Simulation summary

Q: What does HSE06 on r2SCAN geometries give for substitutional Mn on the Ga site at the Ga-core 30° Shockley partial in GaAs (space group No. 216) (Burgers vector 1/6⟨112⟩, line along ⟨110⟩, glide plane (111), core structure: glide set, with its core atoms paired along the line, one defect per 16.0 Å of line) (remark: not checked against measurements; includes the potential of a charged line, which depends on the cell)?
A: The (+1/-1) transition level above the bulk valence band maximum for the defect at the dislocation core is 0.65 eV.

Q: What does r²SCAN give for interstitial H at the perfect screw dislocation in Si (space group Fd-3m) (Burgers vector 1/2⟨110⟩, line along ⟨110⟩, core structure: glide set, reconstructed with a double period, one defect per 15.4 Å of line) (remark: not checked against measurements)?
A: The (+1/0) transition level above the bulk valence band maximum for the defect at the dislocation core is 0.33 eV and the charge transition level ε(+1/-1) in the bulk, relative to the VBM is 0.56 eV.

Q: What does r²SCAN give for the C vacancy at the Si core of the basal 30° Shockley partial in SiC (space group P63mc) (4H polytype, Burgers vector 1/3⟨1-100⟩, line along ⟨11-20⟩, glide plane (0001), core structure: glide set, with its core atoms paired along the line, one defect per 12.3 Å of line) (remark: not checked against measurements)?
A: The charge transition level ε(-1/-2) in the bulk, relative to the VBM is 2.36 eV.

Q: What does r²SCAN give for a single Ga vacancy at a mixed ⟨c+a⟩ TD in GaN (space group No. 186) (slip vector 1/3⟨11-23⟩, slip plane (11̄00), line sense [0001], minimum-energy core found, single defect in a cell 10.4 Å long along the line) (remark: not checked against measurements; a neighbour fills the vacancy at the core or in the bulk)?
A: The (+1/-1) transition level above the bulk valence band maximum for the defect at the dislocation core is 1.17 eV, the charge transition level ε(+1/0) in the bulk, relative to the VBM is 0.06 eV, the charge transition level ε(0/-1) in the bulk, relative to the VBM is 1.00 eV, the charge transition level ε(-1/-2) in the bulk, relative to the VBM is 1.33 eV and the charge transition level ε(-2/-3) in the bulk, relative to the VBM is 1.77 eV.